r²SCAN gives CdZn6Se3Te4 (Cm) an a-axis length of 7.324 Å, a b-axis lattice constant of 4.228 Å and a c lattice constant of 24.41 Å. HSE06 predicts that a neutral Pd-on-Hf antisite defect (Pd_{Hf}) (15-fold site) in Hf2TiPd4As4 (P1) (supercell of 33 atoms) has a theoretical ε(lowest unoccupied) − ε(highest occupied) of 0.000 eV. BEEF-vdW gives the (100) surface of Bi2O2Se (C2/c) (8.3 Å film) an ionization energy of 4.79 eV. Measurements on Bi2O2Se (I4/mmm) find an ionisation energy of 5.1 eV (n-type, valence band level). HSE06 gives MoRu4Al3 (I4/mmm) a density of electronic states g(E) within roughly 0.4 eV on either side of the Fermi level of 0.274 states/eV per atom. PET-OMat-S+D3(BJ) (machine-learned potential) gives BiSbSSe2 (P2/m) an E_f of -0.37 eV/atom. PBEsol+D3(BJ) predicts that the neutral Na self-interstitial (Na_{i}) in Na5H4F (R-3m) (30-atom supercell, referenced to the pure elements) (remark: doubtful: it includes the strain energy of another functional's geometry) has a ΔE_f of 2.77 eV. HSE06 gives TiVZn4 (110) (P4/mmm) (slab thickness = 3.8 Å) a net spin moment of 0.40 μ_B/atom. HSE06 predicts that CaYS2 (11-20) (P6_3/mmc) (slab thickness = 9.7 Å) has a workfunction of 2.55 eV.